Calculated properties

## Rb2BiCuBr6 (Fm-3m, No. 225)
r²SCAN+rVV10 results
field gradient Vzz (Rb): 0.00 ×10²¹ V/m²
field gradient Vzz (Bi): 0.00 ×10²¹ V/m²
field gradient Vzz (Cu): 0.00 ×10²¹ V/m²
field gradient Vzz (Br): 28.3 ×10²¹ V/m²
field gradient's asymmetry (Br): 0.00
quadrupole coupling size (Br): 211 MHz

## Na2FeGeF6 (P1, No. 1)
r²SCAN+U results
field gradient Vzz (Fe): 18.3 ×10²¹ V/m²
field gradient's asymmetry (Fe): 0.02
field gradient Vzz (Ge): 3.38 ×10²¹ V/m²
field gradient's asymmetry (Ge): 0.63
quadrupole coupling size (Ge): 16.0 MHz
highest NQR line (Ge): 2.58 MHz